## monoclinic Nb5Ga (space group P2/m)
r2SCAN meta-GGA results
lattice parameter along the a axis: 4.470 Å
b-axis length: 3.442 Å
lattice constant c: 7.174 Å
theoretical density: 8.458 g/cc
mean nearest-neighbour distance: 2.800 Å
β (conventional cell): 108.2 deg

## LaRhAu2 (space group I4/mmm)
PET-OMat-S (machine-learned potential) results
remark: without LO-TO splitting
maximum zone-center phonon frequency (no LO-TO splitting): 146 cm^-1

## rhombohedral V2CSe2 (space group R-3m), using the Nb2CSe2 cell parameters
r²SCAN+D3(BJ) results
frequency of the lowest Γ-point optical mode (negative values denote imaginary frequencies): 97.24 cm^-1

## monoclinic ZnN6 (space group P2_1/c), -1.5% uniaxial deformation along [010]
HSE06+D3(BJ) results
volume: 13.8 A^3/atom

## tetragonal BaMgAg2Si (space group I-4m2), using the BaMgAg2Al cell parameters
DFT (PBEsol) results
remark: without LO-TO splitting
maximum zone-center phonon frequency (no LO-TO splitting): 216 cm^-1

## orthorhombic Ca6PtAg (space group Amm2), uniaxially strained by +2.25% along [010], zero transverse strain
r2SCAN meta-GGA results
remark: without LO-TO splitting
maximum zone-center phonon frequency (no LO-TO splitting): 194 cm^-1

## cubic lithia (space group Fm-3m), +2.4% equibiaxial strain in (110), other strain components zero
HSE06 hybrid DFT results
calculated smallest direct gap: 6.734 eV

## hexagonal LiCdP (space group P6_3mc)
optPBE-vdW results
electron band mass: 0.04 m_e

## monoclinic Si2GeAl (space group Cm), using the Si2GeSn cell parameters
r2SCAN meta-GGA results
electronic DOS in a window of about ±0.2 eV centered on the Fermi energy: 0.346 states/eV per atom
average Fermi velocity: 7.794 10⁵ m/s
direction-averaged ωp: 6.146 eV
product of resistivity and electron mean free path, averaged over directions: 12.41 10⁻¹⁶ Ω m²

## orthorhombic CsRb3Br3I (space group Amm2)
DFT (PBEsol) results
B0: 13 GPa

## rhombohedral Ni3Zn3Si (space group R-3m)
DFT (PBEsol) results
remark: without LO-TO splitting
maximum zone-center phonon frequency (no LO-TO splitting): 317 cm^-1

## tetragonal aluminum tetraoxycarbide (space group I-4)
DFT (PBEsol) results
electron band mass: 0.35 m_e